Calculated properties

interstitial H near the interface of nitrided SiO2 on 4H-SiC(11-20), 4.9 Å inside a-SiO2 from interface 2, coordinated by 1 O (q = +1) or 1 Si (q = -1) by HSE06 (remark: one site in one model; a metastable level; its depth differs with its charge; this method missed its lab check; includes rebonding) -> vertical -1-to-0 level measured from the valence band maximum of 4H-SiC -0.23 eV, Franck-Condon shift in the final state of the -1 → 0 charge transition 1.87 eV, ΔQ = (Σ m_i ΔR_i²)^½ between charge states 0 and -1 6.0 amu^½ Å